Computed values

Calculations on an O atom (bonded to 1 In, 2 Ga and 1 Zn; 2.99 Å from the defect) at an O vacancy holding one H (charge -1; as H on metal; the missing O was bonded to 3 In; nearest metals In at 1.9 Å, In at 1.9 Å, In at 2.0 Å, Zn at 2.9 Å and Ga at 3.5 Å) in amorphous InGaZnO4 (cooled at 3 K/ps) with HSE06 on r2SCAN geometries (remark: such values missed their lab check; a learned potential made the glass; metals trap two of the electrons, and in HSE06 such forms are almost never as stable as charge +1; includes a lasting rearrangement of the glass) yield a ¹⁷O C_Q of -2.34 MHz.